Simulation summary

- HfCu4In intermetallic (No. 216): r2SCAN meta-GGA total magnetic moment per atom 0.00 μB per atom
- tungsten nitride WN2 (No. 187): r2SCAN meta-GGA total magnetic moment per atom 0.00 μB per atom